| crystal | space group | case | functional | remark | isotropic ²⁹Si hyperfine coupling a [MHz] | axial ²⁹Si hyperfine coupling b (A∥ = a + 2b) [MHz] |
|---|---|---|---|---|---|---|
| beta-silicon nitride | - | interstitial Rh (Rhᵢ), charge 0, spin 1/2, about C1 symmetry, nucleus: Si with 4 N at 1.74 to 1.76 Å, 2.52 Å from the atom with the most spin | HSE06 | the isotropic part lacks core polarization | 5.37 | 0.30 |
| 4H-silicon carbide | - | interstitial Ru (Ruᵢ), 4H polytype, charge -1, spin 1/2, about C1 symmetry, nucleus: Si with 3 C at 1.85 to 1.96 Å and 1 Ru at 2.16 Å, 2.16 Å from the atom with the most spin | r2SCAN on HSE06 geometries | the isotropic part lacks core polarization | -40.1 | -4.90 |
| zinc-blende SiGe | F-43m | Pt on Si's site, an ordered alloy, charge +1, spin 1/2, about C3v symmetry, nucleus: Si with 4 Ge at 2.40 Å, 7.8 Å from the atom with the most spin, mean of 3 alike | r2SCAN on HSE06 geometries | sensitive to the k-mesh; the isotropic part lacks core polarization | -7.56 | -1.64 |
| silicon | - | interstitial Cl (Clᵢ), charge 0, spin 1/2, about C2 symmetry, nucleus: Si with 1 Cl at 2.17 Å and 3 Si at 2.31 to 2.37 Å, with the most spin, mean of 2 alike | HSE06 | the cell is far too small for this state; sensitive to the k-mesh; the isotropic part lacks core polarization | -69.9 | -6.81 |
| quartz (silica) | P3₂21 | interstitial Cu complexed with Ga incorporated on the Si sublattice (Cuᵢ–Ga_Si), charge +1, spin 1/2, about C1 symmetry, nucleus: Si with 4 O at 1.59 to 1.64 Å, 2.82 Å from the atom with the most spin | PBEsol on HSE06 geometries | the isotropic part lacks core polarization | 3.79 | 0.64 |
| zircon-type hafnium silicate | - | Y incorporated on the Hf sublattice complexed with a Si antisite on the Hf site (Y_Hf–Si_Hf), charge 0, spin 1/2, about Cs symmetry, nucleus: Si with 4 O at 1.59 to 1.65 Å, 3.1 Å from the atom with the most spin | PBEsol on HSE06 geometries | a lower, rearranged state exists; the isotropic part lacks core polarization | 6.01 | -0.14 |
| Si2N2O | Cmc21 | N on O's site next to N on O's site, charge +1, spin 1/2, about Cs symmetry, nucleus: Si with 1 O at 1.62 Å and 3 N at 1.72 to 1.75 Å, 5.59 Å from the atom with the most spin, mean of 2 alike | PBEsol on HSE06 geometries | the isotropic part lacks core polarization | -2.25 | -0.22 |
| alpha-Al2O3 | R-3c | Si on Al's site next to Si on Al's site, charge -1, spin 1/2, about C3 symmetry, nucleus: Si with 3 O at 1.63 Å and 1 Si at 2.15 Å, part of the defect, 2.15 Å from the atom with the most spin | DD-PBE0 on HSE06 geometries | this charge is never the stable one; the isotropic part lacks core polarization | -6.10 | -1.08 |